We ran r2SCAN on an O atom (bonded to 4 In; 3.39 Å from the defect) at interstitial H (charge -1; as a hydroxyl; nearest metals In at 2.3 Å, In at 2.6 Å, In at 2.7 Å, In at 2.8 Å and In at 3.0 Å) in am-In₂O₃ (remark: such values missed their lab check; a learned potential made the glass; it may ionize in a larger cell; metals trap two of the electrons, and in HSE06 such forms are almost never as stable as charge +1; includes a lasting rearrangement of the glass; the sign means little, as η is near 1) and found that its nuclear quadrupole coupling constant C_Q of ¹⁷O is -2.10 MHz and its electric field gradient asymmetry parameter is 0.96.
When an O atom (neighbours Zn at 1.96 Å (which has 4 O), In at 2.17 Å (4 O), In at 2.18 Å (6 O), In at 2.22 Å (5 O); 2.86 Å from the defect) at an O vacancy holding one H (charge +1; as H on metal; the missing O was bonded to 2 In and 2 Zn; nearest metals Zn at 1.9 Å, In at 2.1 Å, In at 2.5 Å, Zn at 3.0 Å and Ga at 3.4 Å) in a-In–Ga–Zn–O with cation ratio In:Ga:Zn = 1:1:2 is calculated with r2SCAN (remark: such values missed their lab check; a learned potential made the glass), the nuclear quadrupole coupling constant C_Q of ¹⁷O is 1.77 MHz and the electric field gradient asymmetry parameter is 0.69.
We ran r2SCAN with semicore states on an O atom (bonded to 1 In and 2 Ga at 1.78 to 2.11 Å) in amorphous In-Ga-O with In:Ga = 1:1 (melt-quench model no. 3, without defects) (remark: such values missed their lab check; a learned potential made the glass) and found that its nuclear quadrupole coupling constant C_Q of ¹⁷O is 3.91 MHz.
When an O atom (bonded to 1 Ga and 2 Zn; to 2 Ga and 2 Zn without the defect; 2.13 Å from the defect) at an O vacancy (charge 0; the missing O was bonded to 2 In, 1 Ga and 1 Zn; nearest metals Zn at 1.5 Å, In at 1.9 Å, Ga at 2.1 Å, In at 3.0 Å and Ga at 3.6 Å) in amorphous InGaZnO₄ generated with a cooling rate of 3 K/ps is calculated with HSE06 on r2SCAN geometries (remark: such values missed their lab check; a learned potential made the glass; includes a lasting rearrangement of the glass), the nuclear quadrupole coupling constant C_Q of ¹⁷O is 6.17 MHz.
When an O atom (bonded to 1 In and 3 Zn; 3.76 Å from the defect) at interstitial H (charge +1; as a hydroxyl; nearest metals Zn at 2.4 Å, Zn at 2.4 Å, In at 2.7 Å, In at 2.8 Å and In at 2.8 Å) in a-In–Ga–Zn–O with cation ratio In:Ga:Zn = 2:1:3 is calculated with HSE06 on r2SCAN geometries (remark: such values missed their lab check; a learned potential made the glass), the nuclear quadrupole coupling constant C_Q of ¹⁷O is -2.15 MHz.
When an O atom (bonded to 1 In and 3 Zn; 3.00 Å from the defect) at interstitial H (charge -1; as H on metal; nearest metals Zn at 1.7 Å, In at 1.8 Å, Zn at 2.6 Å, Ga at 3.2 Å and Zn at 3.2 Å) in a-In–Ga–Zn–O with cation ratio In:Ga:Zn = 1:1:4 is calculated with LAK on r2SCAN geometries (remark: such values missed their lab check; a learned potential made the glass; usually not the lowest form at this charge), the nuclear quadrupole coupling constant C_Q of ¹⁷O is 1.13 MHz.
We ran LAK on r2SCAN geometries on an O atom (bonded to 1 In, 1 Ga and 1 Zn at 1.92 to 2.05 Å) in a-In–Ga–Zn–O with cation ratio In:Ga:Zn = 1:3:2 (melt-quench model no. 7, without defects) (remark: such values missed their lab check; a learned potential made the glass) and found that its nuclear quadrupole coupling constant C_Q of ¹⁷O is -3.74 MHz.
When an O atom (bonded to 1 In and 3 Zn; to 1 In and 2 Zn without the defect; 2.58 Å from the defect) at an O vacancy holding one H (charge +1; as H on metal; the missing O was bonded to 2 In and 2 Zn; nearest metals Zn at 1.8 Å, In at 2.1 Å, In at 2.5 Å, Zn at 2.6 Å and In at 3.1 Å) in a-In–Ga–Zn–O with cation ratio In:Ga:Zn = 3:1:2 is calculated with HSE06 on r2SCAN geometries (remark: such values missed their lab check; a learned potential made the glass), the nuclear quadrupole coupling constant C_Q of ¹⁷O is -3.55 MHz.
When an O atom (bonded to 1 Ga and 3 Zn at 1.80 to 2.14 Å) in amorphous Ga-Zn-O with Ga:Zn = 2:1 (melt-quench model no. 2, without defects) is calculated with r2SCAN with semicore states (remark: such values missed their lab check; a learned potential made the glass), the nuclear quadrupole coupling constant C_Q of ¹⁷O is -4.37 MHz.
We ran LAK on r2SCAN geometries on an O atom (bonded to 1 In and 3 Zn; 3.50 Å from the defect) at an O vacancy holding two H (charge 0; as two H on metals; the missing O was bonded to 2 In and 2 Zn; nearest metals In at 2.2 Å, In at 2.2 Å, Zn at 2.6 Å, Zn at 3.1 Å and In at 3.7 Å) in amorphous In-Ga-Zn oxide (In:Ga:Zn = 2:1:2) (remark: such values missed their lab check; a learned potential made the glass) and found that its nuclear quadrupole coupling constant C_Q of ¹⁷O is 2.31 MHz.
We ran HSE06 on r2SCAN geometries on an O atom (bonded to 2 In and 1 Zn; 3.82 Å from the defect) at interstitial H (charge -1; as a hydroxyl; nearest metals Zn at 2.3 Å, Ga at 2.3 Å, Zn at 2.6 Å, Zn at 2.7 Å and In at 2.7 Å) in amorphous In-Ga-Zn oxide (In:Ga:Zn = 4:2:3) (remark: such values missed their lab check; a learned potential made the glass; metals trap two of the electrons, and in HSE06 such forms are almost never as stable as charge +1) and found that its nuclear quadrupole coupling constant C_Q of ¹⁷O is 6.01 MHz.
We ran LAK on r2SCAN geometries on an O atom (bonded to 2 In, 1 Ga and 1 Zn; 3.60 Å from the defect) at interstitial H (charge -1; as a hydroxyl; nearest metals Ga at 2.4 Å, Ga at 2.6 Å, Zn at 2.6 Å, In at 2.7 Å and In at 2.8 Å) in a-In–Ga–Zn–O with cation ratio In:Ga:Zn = 5:1:3 (remark: such values missed their lab check; a learned potential made the glass; it may ionize in a larger cell; metals trap two of the electrons, and in HSE06 such forms are almost never as stable as charge +1; includes a lasting rearrangement of the glass) and found that its nuclear quadrupole coupling constant C_Q of ¹⁷O is 2.14 MHz.